Computed values

Task: estimate the transition-state theory on CCSD(T)//PBE0-D3(BJ) result for the gas-phase reaction Cd(NMe2)2 → CdH(NMe2) + MeN=CH2 (remark: not checked against measurements).
Answer: log10 of the high-pressure rate constant in s⁻¹ (200 °C) -6.4, log10 of the high-pressure rate constant in s⁻¹ (300 °C) -3.0 and log10 of the high-pressure rate constant in s⁻¹ (400 °C) -0.5

Task: estimate the r2SCAN+rVV10 result for Fe(CO)₅ adsorbed on the bare (111) facet of Cu (molecularly adsorbed at 1.14 per nm²) (remark: this method missed its lab check; at best metastable, as a reacted form is lower in r2SCAN+rVV10).
Answer: adsorption energy (negative if bound) -0.55 eV

Q: What does PBEsol + Landauer transport give for Ni at the Σ3 (112)[11̄0] CTB in BCC Mo (substitutional (Mo replaced), solute loading 2.74 atoms per nm²) (remark: the same calculation in r2SCAN missed its lab check on pure metals' clean boundaries; may not be converged)?
A: The specific resistance added to the clean boundary's is 0.098 fΩ m², the specific resistance is 0.746 fΩ m², the mean electron reflection probability is 48.0 % and the Landauer conductance per area is 0.6436 ×10¹⁵ S/m².

Task: estimate the PBEsol result for wurtzite Al₀.₇₅Sc₀.₂₅N with 12.5% Y on the cation sublattice (stress-free, Al₃₀Sc₁₂Y₆N₄₈ SQS supercell, one configuration) (remark: not checked against measurements).
Answer: lattice constant a 3.328 Å and lattice constant c 5.002 Å